bare TiN(100), surface N atom (bonded to 5 Ti, and to Hf of the adsorbate; level with the adsorbate-free surface's top heavy atom) beside intact adsorbed HfF4, coverage 0.86 per nm² / r2SCAN+rVV10 / shortest bond length N-Ti 2.13 Å / longest bond length N-Ti 2.25 Å / bond length N-Hf (to the adsorbate) 1.96 Å